Simulation summary

According to DFT (r2SCAN), Ca₅Cu₃ intermetallic (space group I4/mcm) has a formation energy from the elements of -0.06 eV/atom.

At the DFT (r2SCAN) level, Ca₃MgGa₂ intermetallic (space group P4/mmm) shows a formation energy from the elements of -0.35 eV/atom.

At the DFT (r2SCAN) level, TiNi₄Al₅ intermetallic (space group P4/mmm) shows a formation energy from the elements of -0.63 eV/atom.

According to r2SCAN+rVV10, BiEu₂CaNa₃Sb₂ (space group Amm2) has a formation energy from the elements of -0.93 eV/atom.

According to r2SCAN+rVV10, NaTl3Th2Te6 (space group C2/m) has a formation energy from the elements of -1.03 eV/atom.

At the DFT (r2SCAN) level, Fe2NiRh (space group Cmmm) shows a formation energy from the elements of -0.10 eV/atom.

According to DFT (r2SCAN), MgTl₂SiS₄ (space group I-42m) has a formation energy from the elements of -0.91 eV/atom.

According to r2SCAN+U, the barium magnesium neptunium oxide Ba₃MgNp₂O₉ (space group C2) has a formation energy from the elements of -3.26 eV/atom.

According to DFT (r2SCAN), TiNb4C4 (space group I4/m) has a formation energy from the elements of -0.73 eV/atom.

At the DFT (r2SCAN) level, SrCo₂Sn₈ intermetallic (space group Cccm) shows a formation energy from the elements of -0.11 eV/atom.

According to r2SCAN+rVV10, KTbHgBr6 (space group P-31c) has a formation energy from the elements of -1.55 eV/atom.

At the r2SCAN+rVV10 level, C₂₈H₂₆Si₂ (space group P-1) shows a formation energy from the elements of 0.02 eV/atom.

According to DFT (r2SCAN), Hf3Ni5 (space group Cmcm) has a formation energy from the elements of -0.46 eV/atom.

According to DFT (r2SCAN), ZrAuZn11 (space group C2/m) has a formation energy from the elements of -0.17 eV/atom.

At the r2SCAN+rVV10 level, GdS₂H₂Cl (space group P2₁/m) shows a formation energy from the elements of -1.36 eV/atom.

At the r2SCAN+rVV10 level, Rb₃KNa₂Bi₂ intermetallic (space group P3m1) shows a formation energy from the elements of -0.51 eV/atom.

According to DFT (r2SCAN), Mg₃Cu₂Si₄O₁₄ (space group C2/c) has a formation energy from the elements of -2.43 eV/atom.

At the r2SCAN+rVV10 level, La₃CBi (space group Pnma) shows a formation energy from the elements of -0.67 eV/atom.

At the r2SCAN+rVV10 level, La₇AsBr₁₂ (space group R-3) shows a formation energy from the elements of -2.04 eV/atom.

At the DFT (r2SCAN) level, LaZnIn₂ intermetallic (space group Cmcm) shows a formation energy from the elements of -0.47 eV/atom.

According to DFT (r2SCAN), the rubidium calcium copper fluoride Rb₂CaCu₃F₁₂ (space group C2/m) has a formation energy from the elements of -2.49 eV/atom.

According to DFT (r2SCAN), the radium scandium fluoride RaScF₅ (space group Cmcm) has a formation energy from the elements of -4.19 eV/atom.

According to DFT (r2SCAN), SrLa₂Mg₃ intermetallic (space group P4/mmm) has a formation energy from the elements of -0.09 eV/atom.

According to DFT (r2SCAN), MgPd5Cu4 (space group P4/mmm) has a formation energy from the elements of -0.27 eV/atom.

At the r2SCAN+rVV10 level, C₈H₉Cl₂NO₄ (space group P-1) shows a formation energy from the elements of -0.43 eV/atom.

According to DFT (r2SCAN), the vanadium tin nitride V₃SnN (space group Cmcm) has a formation energy from the elements of -0.60 eV/atom.

At the DFT (r2SCAN) level, Sc₂RuGa₂ intermetallic (space group C2/m) shows a formation energy from the elements of -0.62 eV/atom.

According to DFT (r2SCAN), CrRu intermetallic (space group P6₃/mmc) has a formation energy from the elements of 0.20 eV/atom.

According to DFT (r2SCAN), the lanthanum iron zinc carbide La₂FeZnC (space group P4/mmm) has a formation energy from the elements of -0.21 eV/atom.

According to r2SCAN+rVV10, Rb2InI3 (space group C2/m) has a formation energy from the elements of -1.28 eV/atom.

According to r2SCAN+rVV10, C10H12O4N2 (space group P-1) has a formation energy from the elements of -0.39 eV/atom.

At the DFT (r2SCAN) level, Sc₃SiN (space group Pm-3m) shows a formation energy from the elements of -1.23 eV/atom.